formula, space group, system, method, remark, result
BaMg2Sb2, P-3m1, -, HSEsol, -, net moment 0.0 μB per atom
Y2ReC2, Pnma, -, r²SCAN, -, shear modulus 77 GPa; Young's modulus 193 GPa
erbium cobaltate (ErCoO3), Pnma, "(130) facet, no spin", r²SCAN+rVV10, may be polar, surface energy 2.3 J/m²
TiGeNOF9, P213, -, DD-r²SCANH with spin-orbit coupling, -, calculated band gap 9.0 eV
Cu2Ni5O8, I4/m, -, r²SCAN+U, not an altermagnet, spin polarisation of a current along its best direction 0.00 %; largest altermagnetic splitting 0.00 eV; mean altermagnetic splitting 0.000 eV
Mn2NF3, F-43m, -, r²SCAN+U+rVV10, -, volume 15 Å³ per atom
CaAu3BiF2, P-4m2, -, r²SCAN, -, energy of formation -1.6 eV per atom
CaY2S4, I-4m2, -, r²SCAN+rVV10, -, energy of formation -2.3 eV per atom